DFT results

* Sn₃SSe₅ (space group P31m): PET-OMat-S+D3(BJ) (machine-learned potential) compression modulus 39 GPa
* Pd₂MoNbSi₂ (space group Pmn2₁): PET-OMat-S (machine-learned potential) compression modulus 194 GPa